First-principles data

## Nb2Mo4Zn3C3 in C2/c
r²SCAN results
theoretical VBM–CBM gap: 0.0 eV

## Y4Zr3O12 in P-1
GW (G0W0 from r²SCAN) results
theoretical VBM–CBM gap: 6.4 eV

## AgAlP2Se6 in C2
GW (G0W0 from r²SCAN) results
theoretical VBM–CBM gap: 2.2 eV
experiment: AgAlP2Se6 (monoclinic): band gap = 2.42 eV

## C14H17NO3S in P2_1
HSE06 results
theoretical VBM–CBM gap: 5.2 eV

## Sr6N3HI2 in P-3m1
HSE06 results
theoretical VBM–CBM gap: 2.9 eV

## CsCuPuCl6 in C2
HSE06 results
theoretical VBM–CBM gap: 1.2 eV

## YbReN3 in C2/c
r²SCAN results
theoretical VBM–CBM gap: 0.1 eV

## RbNpVCl6 in P-31c
HSE06 results
theoretical VBM–CBM gap: 3.8 eV

## SrAgIO6 in P312
HSE06 results
theoretical VBM–CBM gap: 1.9 eV

## Rb2PmTbO4 in P2/m
HSE06 results
remark: 4f levels left out
theoretical VBM–CBM gap: 4.9 eV

## La2PtBr2 in R-3m
HSE06 results
theoretical VBM–CBM gap: 0.0 eV

## Sn3Se2S in P-3m1
HSE06 results
theoretical VBM–CBM gap: 0.0 eV

## Ba2GeAsN in P2_1/m
HSE06 results
theoretical VBM–CBM gap: 0.5 eV

## Mg2Cd2TeSe3 in C2
GW (G0W0 from r²SCAN) results
theoretical VBM–CBM gap: 2.9 eV

## NiGaAlO4 in Imma
GW (G0W0 from r²SCAN) results
theoretical VBM–CBM gap: 3.8 eV

## Bi2CuO4 in I4/mmm
r²SCAN+U results
theoretical VBM–CBM gap: 0.6 eV
experiment: Bi2CuO4 (P4/ncc): optical gap = 1.76 eV (UV-vis absorption edge)